## La₂CuSbS₆(001) surface (P2₁/c), outermost layer 2 S, subsurface CuSb
r²SCAN results
work function: 5.5 eV

## LiNbO3-type LiTaO₃, lithium-site lanthanum (La_Li), in the growth that favours it most
r2SCAN with HSE06 band edges results
remark: further charges may be stable
formation energy with Fermi level in mid gap: -1.45 eV

## 3R-MoTe2 (R3m), Sb on Te's site, site 3a at 0 0 0.42, in the growth that favours it most
r2SCAN+rVV10 with HSE06 band edges results
formation energy with Fermi level at valence band top (charge 0): 1.16 eV
formation energy with Fermi level at valence band top (charge -1): 1.24 eV

## KHfS₂F (P2₁/m), hafnium vacancy defect (Vac_Hf)
r2SCAN with HSE06 band edges results
zero phonon line (hole capture at charge -4): 1.86 eV
relaxation energy (hole capture at charge -4): 0.41 eV
mean phonon energy (hole capture at charge -4): 31 meV
lower bound on the Huang Rhys factor (hole capture at charge -4): 13.2
classical barrier to nonradiative capture (hole capture at charge -4): 1.30 eV
emission peak if radiative (hole capture at charge -4): 1.46 eV